DFT results

Q: What does r²SCAN give for Hf₀.₅Zr₀.₅O₂ (Pca2₁) doped with Sn at 6.25% of the cation sublattice (one Hf₁₅Zr₁₅Sn₂O₆₄ quasi-random supercell as a single-domain (111) film, equibiaxial strain of -2%, Voigt axes set with 1 on the long axis and 3 on the polarization vector counted from the fluorite structure) (remark: not checked against measurements)?
A: The substrate-clamped piezoelectric constant d33,f in the out-of-plane direction is -3.48 pm/V.